formula	symmetry	case	method	remark	result
VFeSb	F-43m	+1% uniaxial strain along [001]	GW (G₀W₀@PBEsol)	-	calculated direct band gap 0.936 eV
TaRh2	Cmcm	-	r2SCAN+SOC	-	D(E) averaged from about 0.2 eV below to about 0.2 eV above EF 0.623 states/eV per atom
Pt4Co	I4/m	-	HSEsol	-	D(E) averaged from about 0.4 eV below to about 0.4 eV above EF 0.461 states/eV per atom; degree of spin polarisation around EF -31.77 %; largest local spin magnetic moment μ_spin 2.464 μ_B
Pb7Pd5	I4mm	-	SG4	-	heat of formation -0.20 eV/atom
NiV2	Fmmm	-	r2SCAN+rVV10	-	atomic volume 12.0 A^3/atom
Sn2HfS5Se	P3m1	-	r2SCAN+D3(BJ)	-	atomic volume 23.3 A^3/atom
CoPtNi2	P4/mmm	-	SevenNet-0 (machine-learned potential)	without LO-TO splitting	highest optical phonon frequency at Γ 234 cm^-1
TlRbI2O6	Pm	-	r2SCAN+rVV10	-	atomic volume 17.9 A^3/atom
Cu2CdGeTeSe3	Cm	-	PET-OMat-S+D3(BJ) (machine-learned potential)	without LO-TO splitting	highest optical phonon frequency at Γ 257 cm^-1
Cu2TeI6	R-3	-	BEEF-vdW	-	atomic volume 41.0 A^3/atom
InTa8	I4/mmm	at the lattice parameters of Ta8Al	AM05	-	D(E) averaged from about 0.2 eV below to about 0.2 eV above EF 0.962 states/eV per atom
SnAu2GeAs2	P1	-	MACE-MPA-0 (machine-learned potential)	-	bulk elastic modulus 45 GPa